Computed values

We ran PBE on Fe2OF3 in Cmcm (+1% equibiaxial strain in (001), other strain components zero) (remark: not the ground state) and found that its maximum atom-resolved spin moment is 3.949 Bohr magnetons, its E_strain is 1.178 meV per atom and its average in-plane stress (σ_xx + σ_yy)/2 (tensile > 0) is 2.130 GPa.

When CaC2-type calcium dioxide is calculated with PBE+D3(BJ), the computed smallest direct gap is 3.006 eV.

When Pt2ZnSn in F-43m (at 8 GPa) is calculated with PET-OMAD-S (machine-learned potential), the volume is 15.5 A^3/atom.

When a sheet of WSeTe (+1.6% biaxial strain in its plane) is calculated with SevenNet-l3i5 (machine-learned potential), the lowest ω_opt(Γ) (< 0 if imaginary) is 95.00 cm^-1.